DFT results

| crystal | symmetry | theory | ML-potential ΔE_ads(CO) on the ML-relaxed, not DFT-relaxed, structure [eV] |
|---|---|---|---|
| Ti2Fe2CoGa(11-20) slab | P-3m1, trigonal | learned potential, on a structure that it relaxed and DFT didn't | -2.09 |
| VRu3(0001) slab | P-3m1, trigonal | learned potential, on a structure that it relaxed and DFT didn't | -1.29 |